DFT results

[revTPSS] Ta₂NbW₅C₂N₆ (I4mm): near-Fermi-level density of states (DOS, window half-width ≈ 0.4 eV) = 0.398 states/eV per atom
[DFT-PBE] AlGa₃As₂N₂ (Fmm2): near-Fermi-level density of states (DOS, window half-width ≈ 0.4 eV) = 0.116 states/eV per atom, mixing energy relative to Ga₂AsN and Al₂AsN in the P4̄m2 structure = -4.455 meV/atom
[DFT-r2SCAN] LaMn₂Si₂ (I4/mmm), antimony substitutional on silicon (Sb_{Si}), 25% Sb doping, -1.5% biaxial strain in the (001) plane: near-Fermi-level density of states (DOS, window half-width ≈ 0.4 eV) = 0.476 states/eV per atom, spin polarization around the Fermi energy = -17.02 %, total spin magnetic moment of the cell = 8.306 μ_B, largest local spin magnetic moment μ_spin = 2.282 μ_B
[DFT-PBEsol] Ag₄AuCuSn₆ (R3̄): near-Fermi-level density of states (DOS, window half-width ≈ 0.4 eV) = 0.367 states/eV per atom